carbon adatom layer on the silicon-terminated (112) surface of the tetragonal polymorph of MoSi$_2$ (simulation cell of 1.24 nm² in the surface plane) was studied in r2SCAN+rVV10//rev-vdW-DF2 (remark: not checked against measurements; the surface itself rearranges), where its mean formation energy per adsorbate at 2.4 per nm², against CH$_4$(g) and H$_2$(g) equals 2.49 eV and its mean formation energy per adsorbate at 4.8 per nm², against CH$_4$(g) and H$_2$(g) equals 2.50 eV.
Within RPBE//rev-vdW-DF2, an adlayer of dmpd on Ru(10-15) (1.69 nm² cell, dmpd: 2,4-dimethylpentadienyl) (remark: not checked against measurements) is found to have a mean formation energy per adsorbate at 0.6 per nm², against CH$_4$(g) and H$_2$(g) of 5.74 eV, a mean formation energy per adsorbate at 1.2 per nm², against CH$_4$(g) and H$_2$(g) of 5.98 eV, a mean formation energy per adsorbate at 1.8 per nm², against CH$_4$(g) and H$_2$(g) of 6.58 eV and a mean formation energy per adsorbate at 2.4 per nm², against CH$_4$(g) and H$_2$(g) of 7.08 eV.
Within r2SCAN+rVV10//rev-vdW-DF2, Si-terminated PtSi(011) bearing a CH$_3$O adlayer (axes b < a < c) (simulation cell of 1.58 nm² in the surface plane) (remark: not checked against measurements; the surface itself rearranges; at best metastable in rev-vdW-DF2; may be far too high, as forms that rebuild the surface were set aside) is found to have a mean formation energy per adsorbate at 8.9 per nm², referenced to CH$_4$(g), H$_2$O(g) and H$_2$(g) of 0.12 eV.
CH$_3$O adsorbed on Ni/Si-terminated NiSi(111) (simulation cell of 1.16 nm² in the surface plane) was studied in RPBE//rev-vdW-DF2 (remark: not checked against measurements; the surface itself rearranges), where its mean formation energy per adsorbate at 8.6 per nm², referenced to CH$_4$(g), H$_2$O(g) and H$_2$(g) equals 1.04 eV.
Within RPBE//rev-vdW-DF2, N adlayer on CsCl-type RuSi (110) with a mixed Ru–Si termination (simulation cell of 0.97 nm² in the surface plane) (remark: not checked against measurements; lies above a mixture of thinner and denser layers in rev-vdW-DF2) is found to have an average formation energy per adsorbed species at 4.1 per square nanometre, relative to N$_2$ in the gas phase of 0.46 eV.
Within r2SCAN+rVV10//rev-vdW-DF2, an adlayer of acac on Mo(110) (1.75 nm² cell, acac: acetylacetonate) (remark: not checked against measurements; a forced packing, past saturation) is found to have a mean formation energy per adsorbate at 3.4 per nm², referenced to CH$_4$(g), H$_2$O(g) and H$_2$(g) of 3.30 eV, a mean formation energy per adsorbate at 4.0 per nm², referenced to CH$_4$(g), H$_2$O(g) and H$_2$(g) of 3.83 eV and a mean formation energy per adsorbate at 4.6 per nm², referenced to CH$_4$(g), H$_2$O(g) and H$_2$(g) of 4.39 eV.
Within r2SCAN+rVV10//rev-vdW-DF2, an adlayer of Cp on Si-terminated CoSi2(111) (1.49 nm² cell) (remark: not checked against measurements) is found to have a mean formation energy per adsorbate at 5.4 per nm², against CH$_4$(g) and H$_2$(g) of 6.72 eV.
Within r2SCAN+rVV10//rev-vdW-DF2, C-covered C54-TiSi$_2$(111) surface with Si termination (atomic C adlayer) (simulation cell of 1.36 nm² in the surface plane) (remark: not checked against measurements) is found to have a mean formation energy per adsorbate at 0.7 per nm², against CH$_4$(g) and H$_2$(g) of 1.87 eV and a mean formation energy per adsorbate at 4.4 per nm², against CH$_4$(g) and H$_2$(g) of 1.74 eV.
Ti adlayer on the mixed N/Ti-terminated TiN(100) surface (simulation cell of 1.07 nm² in the surface plane) was studied in RPBE//rev-vdW-DF2 (remark: not checked against measurements; the program warned about an electronic state), where its adsorbate formation energy averaged over the layer, 14.9 nm⁻², taking Ti(s) as the zero of energy for Ti equals 0.31 eV.
Within RPBE//rev-vdW-DF2, Al(CH$_3$) adsorbed on Al/Sc-terminated Al$_3$Sc(111) (simulation cell of 1.16 nm² in the surface plane) (remark: not checked against measurements; at best metastable in rev-vdW-DF2; a forced packing, past saturation) is found to have an adsorbate formation energy averaged over the layer, 11.2 nm⁻², with chemical potentials set by Al(s), CH$_4$(g) and H$_2$(g) of 1.24 eV.
an adlayer of atomic F on Al/Rh-terminated RhAl(110) (1.01 nm² cell) was studied in optB88-vdW//rev-vdW-DF2 (remark: not checked against measurements), where its average formation energy per adsorbed species at 1.0 per square nanometre, relative to F$_2$ in the gas phase equals -3.64 eV, its average formation energy per adsorbed species at 4.0 per square nanometre, relative to F$_2$ in the gas phase equals -3.71 eV, its average formation energy per adsorbed species at 5.9 per square nanometre, relative to F$_2$ in the gas phase equals -3.69 eV and its average formation energy per adsorbed species at 7.9 per square nanometre, relative to F$_2$ in the gas phase equals -3.66 eV.
Within rev-vdW-DF2, the CH$_3$O(ads) layer on TaN(10$\bar{1}$1) (ε phase, N-term.) (simulation cell of 1.12 nm² in the surface plane) (remark: not checked against measurements) is found to have a mean formation energy per adsorbate at 8.9 per nm², referenced to CH$_4$(g), H$_2$O(g) and H$_2$(g) of -0.50 eV and a mean formation energy per adsorbate at 10.7 per nm², referenced to CH$_4$(g), H$_2$O(g) and H$_2$(g) of -0.18 eV.